Calculated properties

With MACE-MPA-0+D3(BJ) (machine-learned potential), we obtain for a sheet of skippenite (Bi2Se2Te) in R-3m (3 layers) a cleavage energy of 0.4 J/m2. Calculations on a sheet of ScSbSeTe2 in Cm (2 layers) with PET-OMAD-S+D3(BJ) (machine-learned potential) yield a cleavage energy of 0.7 J/m2. Calculations on a sheet of SnF4 in I4/mmm (3 layers) with rev-vdW-DF2 yield a cleavage energy of 0.4 J/m2. Calculations on a free-standing 2D crystal of monoclinic ordered WS0.5Se1.5 in C2/m (1 layer) with optB88-vdW yield a cleavage energy of 0.4 J/m2. Calculations on a free-standing 2D crystal of monoclinic Sn3HfS8 in C2/m (2 layers) with PET-OMat-S+D3(BJ) (machine-learned potential) yield a cleavage energy of 0.3 J/m2. With PBE+D3(BJ), we obtain for a free-standing 2D crystal of monoclinic W2NbS3Se3 in Cm (1 layer) a cleavage energy of 0.6 J/m2. With SevenNet-0+D3(BJ) (machine-learned potential), we obtain for a sheet of 1T-HfSe2 in P-3m1 (2 layers) a cleavage energy of 0.5 J/m2. With DFT-LDA, we obtain for a free-standing 2D crystal of trigonal ordered GaSe0.5S0.5 in P3m1 (2 layers) a cleavage energy of 0.2 J/m2. With r2SCAN+D3(BJ), we obtain for a free-standing 2D crystal of monoclinic MoNbSe4 in Cm (1 layer) a cleavage energy of 0.5 J/m2. With PBE+D3(BJ), we obtain for a sheet of Hf2TiS6 in C2/m (2 layers) a cleavage energy of 0.4 J/m2. Calculations on a free-standing 2D crystal of orthorhombic WTe2 in Pmn21 (1 layer) with PBE+D3(BJ) yield a cleavage energy of 0.6 J/m2. With PBE+D3(BJ), we obtain for a free-standing 2D crystal of rhombohedral WSSe in R3m (3 layers) a cleavage energy of 0.7 J/m2. With CHGNet 0.3.0+D3(BJ) (machine-learned potential), we obtain for a sheet of MoSSe in P-3m1 (1 layer) a cleavage energy of 0.5 J/m2. With r2SCAN+rVV10, we obtain for a sheet of Th2SeS5 in Pm (1 layer) a cleavage energy of 0.3 J/m2. Calculations on a sheet of MnBiSbTe4 in R3m (1 layer) with DFT-LDA yield a cleavage energy of 0.3 J/m2. With rev-vdW-DF2, we obtain for a free-standing 2D crystal of rhombohedral Ag2ReCl6 in R-3 (2 layers) a cleavage energy of 0.3 J/m2. With optB88-vdW, we obtain for a free-standing 2D crystal of trigonal TiS2 in P-3m1 (5 layers) a cleavage energy of 0.5 J/m2. Calculations on a free-standing 2D crystal of rhombohedral TaS2 in R-3m (3 layers) with LDA (VWN) (remark: doubtful: it includes the strain energy of another functional's geometry) yield a cleavage energy of 0.3 J/m2. Calculations on a free-standing 2D crystal of trigonal ordered In0.5Ga0.5Se in P-3m1 (1 layer) with DFT-LDA yield a cleavage energy of 0.2 J/m2. Calculations on a free-standing 2D crystal of monoclinic ordered Sc2Se1.5Te1.5 in P2/m (1 layer) with PBE+D3(BJ) yield a cleavage energy of 0.4 J/m2. Calculations on a free-standing 2D crystal of monoclinic ordered Bi2S0.5Se2.5 in Pm (1 layer) with PBE+D3(BJ) yield a cleavage energy of 0.4 J/m2. With PBE+D3(BJ), we obtain for a free-standing 2D crystal of trigonal NbNBr in P3m1 (2 layers) a cleavage energy of 0.5 J/m2. With MACE-MPA-0+D3(BJ) (machine-learned potential), we obtain for a free-standing 2D crystal of monoclinic ordered In0.75Ga0.25Se in Pm (2 layers) a cleavage energy of 0.3 J/m2. With DFT-LDA, we obtain for a free-standing 2D crystal of CdI2-type PtSe2 (1 layer) a cleavage energy of 0.4 J/m2.